DFT results

With HSE06, we obtain for an O vacancy near the interface of SiO₂ on Si-strained Si₀.₅Ge₀.₅(001) (0.4 Å from interface 1 in a-SiO₂, coordinated by 2 Si) (remark: one site in one model; one charge is only metastable; this method missed its lab check) a transition level above valence band of Si0.5Ge0.5 (+2/+1) of -0.11 eV, a transition level below conduction band of Si0.5Ge0.5 (+2/+1) of 0.85 eV, a transition level above valence band of amorphous SiO2 (+2/+1) of 3.90 eV, a transition level below conduction band of amorphous SiO2 (+2/+1) of 3.57 eV, a transition level above valence band of Si0.5Ge0.5 (+2/0) of -1.56 eV and a transition level below conduction band of Si0.5Ge0.5 (+2/0) of 2.29 eV. Calculations on a Si vacancy near the interface of HfO2/SiO2 on Si0.5Ge0.5(001) strained to Si (7.4 Å into the Si0.5Ge0.5 from interface 1, the upper (001) face of Si0.5Ge0.5 against SiO2, at a site bonded to 4 Si) with TASK (remark: one site in one model; a metastable level in HSE06; a nearby site is lower; a lower state of another sort isn't counted; not converged with the cell's size; the same calculation in HSE06 missed its lab check) yield a transition level above valence band of Si0.5Ge0.5 (0/-1) of 0.08 eV. With HISS, we obtain for a Si vacancy (V_Si) near the interface of a coherent Si₀.₅Ge₀.₅ film on Si(001) (depth 4.8 Å in Si (interface 1), site coordinated by 4 Si) (remark: one site in one model; one charge is only metastable; the same calculation in HSE06 missed its lab check) a transition level above valence band of Si0.5Ge0.5 (+1/0) of -0.05 eV.